Computed values

| Formula | Symmetry | Theory | Result |
|---|---|---|---|
| YIrH$_6$ | R$\bar{3}$m | r²SCAN | ab-plane effective electron mass 0.64 mₑ; c-axis electron effective mass 0.92 mₑ |
| U$_3$O$_8$(OH)$_2$ | P$\bar{1}$ | r²SCAN | effective mass m$_n$* for electrons 7° away from [1$\bar{1}$1] 11 mₑ; effective mass m$_n$* for electrons 12° away from [1$\bar{1}$$\bar{1}$] 34 mₑ |
| TlCeZnTe$_3$ | Cmcm | r2SCAN+rVV10 | effective electron mass in the a direction 7.1 mₑ; c-axis electron effective mass 19 mₑ; electron effective mass along the b axis 23 mₑ |
| LuYO3 | Pnma | r²SCAN | electron effective mass along the b axis 0.44 mₑ; c-axis electron effective mass 0.49 mₑ; effective electron mass in the a direction 0.64 mₑ |
| KCuFe$_2$Cl$_8$ | P$\bar{3}$ | r2SCAN+U+rVV10 | ab-plane effective electron mass 12 mₑ |
| Np$_2$O$_2$Te | I4/mmm | r²SCAN | ab-plane effective electron mass 2.3 mₑ; c-axis electron effective mass 2.8 mₑ |
| K$_2$TlAsF$_6$ | P1 | r²SCAN | effective mass m$_n$* for electrons 3° away from [10$\bar{1}$] 0.68 mₑ; electron effective mass m* along a direction tilted 21° from the reciprocal axis b* 1.4 mₑ; effective mass m$_n$* for electrons 2° away from [111] 1.8 mₑ |
| NiCr$_5$O$_9$ | P$\bar{3}$ | r2SCAN+U | ab-plane effective electron mass 2.4 mₑ |
| Eu$_2$MgWO$_6$ | I4/m | r²SCAN | ab-plane effective electron mass 2.5 mₑ; c-axis electron effective mass 1.4 mₑ |
| C9H8INO2S | P-1 | r2SCAN+rVV10 | effective electron mass at 3° to the a direction 1.7 mₑ; m$_e$* at 6° from the ab-plane normal 17 mₑ |
| RbTaTeO$_6$ | P$\bar{3}$1c | r²SCAN | ab-plane effective electron mass 0.52 mₑ |
| Cs$_2$SeI$_4$ | I4/mmm | r2SCAN+rVV10 | ab-plane effective electron mass 0.37 mₑ |
| TlInAl$_2$Cl$_8$ | R$\bar{3}$ | r2SCAN+rVV10 | ab-plane effective electron mass 1.3 mₑ; c-axis electron effective mass 1.3 mₑ |
| NaMnAlF$_6$ | P$\bar{3}$1c | r2SCAN+U | ab-plane effective electron mass 0.57 mₑ; c-axis electron effective mass 0.62 mₑ |
| Ba6As2NBr3 | C2/m | r2SCAN+rVV10 | effective mass m$_n$* for electrons 3° away from [101] 0.52 mₑ; electron effective mass along the b axis 0.62 mₑ; effective mass of electrons in the [10$\bar{1}$] direction 0.70 mₑ |
| K$_2$NdAcO$_4$ | P2/m | r²SCAN | effective mass m$_n$* for electrons 10° away from [101] 0.63 mₑ; electron effective mass along the b axis 0.74 mₑ; effective mass m$_n$* for electrons 11° away from [10$\bar{1}$] 0.85 mₑ |